First-principles data

Formula; Space group; System; Method; Remark; Work function [eV]; observed
Nb4InTe4Se4; F-43m, #216; (001) slab, film 11.0 angstroms in thickness; HSE06; -; 5.08; -
Ru2PtAg; R3m; (11-20) surface, 8.1 Å film; PBEsol; -; 4.69; -
La3Cu; Pnma, #62; (100) slab, film 7.0 angstroms in thickness; PBEsol; -; 3.00; -
NbPtSi; Pnma, #62; (001) slab, film 7.4 angstroms in thickness; r2SCAN+rVV10; -; 4.53; -
MgYAuAg; -; (110)-oriented film, about 7 Å thick, with indium in place of the outermost silver; PBEsol; -; 3.87; -
BaZrIr; P4/nmm; (100) surface, 9.3 Å film; PBEsol; -; 2.76; -
Ta3Nb4Rh; -; (110)-oriented film, about 9 Å thick, with molybdenum in place of the outermost niobium; PBEsol; -; 4.68; -
ZrTi5C6; C2/m, #12; (010) slab, film 13.9 angstroms in thickness; LDA; -; 4.25; -
YBiO2I2; -; tellurium at the iodine position (TeI) (next to 1 Bi, 4 I, 4 O and 4 Y) in a sheet, site fraction 1/8; PBEsol; doubtful; 5.95; -
PtCoGe; P3m1, #156; (11-20) slab, film 4.0 angstroms in thickness; PBEsol; -; 4.80; -
ε-Ti2N; P42/mnm, #136; (110) slab, film 13.9 angstroms in thickness; HSE06; -; 3.57; -
In4SbSe3; I4/mmm; (100) surface, 11.8 Å film; r2SCAN-L; -; 4.21; -
ordered Hf0.5Zr0.5S1.25Te0.75; Pm, #6; isolated sheet, 3 ML; rev-vdW-DF2; doubtful; 5.20; -
LaPtAs; P-6m2; (11-20) surface, 6.5 Å film; PBEsol; -; 3.68; -
Ti4Ir3; P-1, #2; (010) slab, film 11.5 angstroms in thickness; HSE06; -; 4.02; -
Ca5Pd4Au; P4/mmm; (101) surface, 13.7 Å film; r2SCAN; -; 3.35; -
PtPd8Sn2; Immm, #71; (001) slab, film 17.8 angstroms in thickness; HISS; -; 4.86; -
PtCuAl; P-3m1; (11-20) surface, 8.5 Å film; r2SCAN; doubtful; 4.99; -
Sr3BiS4; I4/mmm, #139; (100) slab, film 15.0 angstroms in thickness; r2SCAN; doubtful; 2.08; -
Mg5ZnGa6; Immm, #71; (001) slab, film 6.3 angstroms in thickness; HISS; -; 3.83; -
Zr3SiN; Cmcm, #63; (100) slab, film 3.4 angstroms in thickness; HSE06; -; 3.17; -
Hf3Se2; I4/mmm, #139; isolated sheet, 2 ML; optB88-vdW; doubtful; 4.26; -
Sc2Ti2Sn2O; I4/mmm, #139; (100) slab, film 6.2 angstroms in thickness; PBEsol; -; 3.71; -
Zn4Ga5Al2; C2/m, #12; (001) slab, film 12.1 angstroms in thickness; N12; -; 4.03; -
LaNi2Si2; P4/nmm; (100) surface, 6.1 Å film; HSE06; -; 3.67; -
Mg4Pd5Cu; P4/mmm, #123; (110) slab, film 8.9 angstroms in thickness; HSE12; -; 4.05; -
Ru; R-3m, #166; (0001) slab, film 10.7 angstroms in thickness; PBEsol; -; 5.14; Ru (P63/mmc): work function 5.52 eV (single crystal, (0001) face, photoemission)
Ru2PtNiAl4; R-3m, #166; (11-20) slab, film 6.3 angstroms in thickness; r2SCAN+rVV10; -; 4.99; -
LaYInGa; F-43m, #216; (110) slab, film 5.3 angstroms in thickness; PBEsol; -; 3.14; -
Ti2Pd2In; P4/mbm, #127; (100) slab, film 3.7 angstroms in thickness; SOGGA; -; 4.01; -
Sc2IrCo; Fm-3m; (110) surface, 4.4 Å film; r2SCAN; -; 3.64; -
RbSb2; C2/m, #12; (110) slab, film 15.9 angstroms in thickness; LDA; -; 4.04; -